Computed values

formula  system  functional  remark  result
OH-terminated α-cristobalite SiO$_{2}$(101) bearing 4.9 single Si–OH groups per square nanometer  C atom (in C4H10AlO3; bonded to 2 H, C and Al; one of 2 alike) of the adsorbed product of the step O-AlEt2* + O3 → O-AlEt(CH2CH2-OOOH)* (earlier: AlEt3 monomer binds at O-H and loses Et as C2H6), 0.61 nm⁻² coverage  r2SCAN ΔSCF on r2SCAN+rVV10 geometries  its lab check passed, but had no case like this; the product may have lower forms  C 1s core-level binding energy (CLBE, from the surface's pre-adsorption vacuum level, aligned to one measured peak) 289.14 eV
F/a-Al$_{2}$O$_{3}$ at 7.2 F atoms nm⁻²  C atom (bonded to 2 H, C and Ga, and to Al of the surface) of intact adsorbed GaEt3, 0.90 nm⁻² coverage  r2SCAN ΔSCF on r2SCAN+rVV10 geometries  its lab check passed, but had no case like this; one small patch, and a learned potential made the glass; the surface is metastable, as it has a lower form; a bond of the surface opens  C 1s core-level binding energy (CLBE, from the surface's pre-adsorption vacuum level, aligned to one measured peak) 290.62 eV
F-covered AlN(0001) (3 F per 4 topmost Al)  C atom (bonded to 3 H and C; C-C 1.47 Å) of intact adsorbed acetylacetone (enol), 1.00 nm⁻² coverage  HSE06 ΔSCF on r2SCAN+rVV10 geometries  its lab check passed, but had no case like this; the slab has an unscreened polarization field; the slab's own field lowers the top's lines by roughly 0.55 eV against the substrate's; a bond of the surface opens  C 1s core-level binding energy (CLBE, from the surface's pre-adsorption vacuum level, aligned to one measured peak) 290.66 eV
F/a-HfO$_{2}$ at 6.7 F atoms nm⁻²  C atom (bonded to 2 O) of intact adsorbed CO2, 0.84 nm⁻² coverage  PBEsol ΔSCF on r2SCAN+rVV10 geometries  its lab check passed, but had no case like this; one small patch, and a learned potential made the glass; the surface is metastable, as it has a lower form; a bond of the surface opens; less sure, as electrons probably drifted into a level that the hole pulls down  C 1s core-level binding energy (CLBE, from the surface's pre-adsorption vacuum level, aligned to one measured peak) 296.56 eV
pristine ($\bar{1}$11) facet of m-ZrO$_{2}$  C atom (in C12H10Co2O6; bonded to O and Co; one of 5 alike) of reacted dicobalt hexacarbonyl tert-butylacetylene (rearranged), 0.75 nm⁻² coverage  HSE06 ΔSCF on r2SCAN+rVV10 geometries  its lab check passed, but had no case like this; other products may be lower; less sure, as electrons probably drifted into a level that the hole pulls down  C 1s core-level binding energy (CLBE, from the surface's pre-adsorption vacuum level, aligned to one measured peak) 293.40 eV
bare Cu(100)  C atom (bonded to H and 2 C, and to Cu of the surface) of intact adsorbed hexafluoroacetylacetone (enol), coverage 0.99 per nm²  r2SCAN ΔSCF on r2SCAN+rVV10 geometries  its lab check passed, but had no case like this  BE(C 1s) relative to the Fermi edge with single-line experimental calibration 284.34 eV
bare Al(111) surface  C atom (in C6MoO5; bonded to Mo, and to 3 Al of the surface) of reacted Mo(CO)6 (split into C6MoO5 (on Al) and O (on Al)), 0.91 nm⁻² coverage  RPBE ΔSCF on r2SCAN+rVV10 geometries  its lab check passed, but had no case like this; other products may be lower  BE(C 1s) relative to the Fermi edge with single-line experimental calibration 281.57 eV
bare Ir(111)  C atom (bonded to H, 2 C and Ru; C-C 1.42 to 1.44 Å, C-Ru 2.24 Å; one of 5 alike) of intact adsorbed RuCp2, coverage 0.98 per nm²  RPBE ΔSCF on r2SCAN+rVV10 geometries  its lab check passed, but had no case like this; partly dissociated, with a bond stretched by over 18%; at best metastable, as a reacted form is lower; a charge-transfer final state, so the main line may lie higher  BE(C 1s) relative to the Fermi edge with single-line experimental calibration 284.56 eV